short-circuited Pt(111)/wurtzite Al0.67Sc0.33N(0001)/Pt(111) capacitor, 8 cation planes thick, ordered alloy with zigzag chains of the rarer cation, fcc Pt strained to fit the film, single domain, with 1/3 O added for each outermost cation at its top interface, polarized away from the top interface by r2SCAN+rVV10 (remark: the same calculation in HSE06 missed its lab check; an interface reacted) → electron barrier (interface that the polarization points away from) 1.51 eV, electron barrier (interface that the polarization points toward) 2.23 eV, hole barrier (interface that the polarization points away from) 1.90 eV, hole barrier (interface that the polarization points toward) 1.19 eV
extra Au atom in FSG dielectric (SiOF) (7% F), +1 charge state, Fermi level at the middle of the gap, averaged over supercells using the most stable site in each by DFT (r2SCAN) (remark: not checked against measurements; the glass is a bond-switching model) → solution energy (against bulk Au) 3.11 eV, solution energy (against a free Au atom) -0.32 eV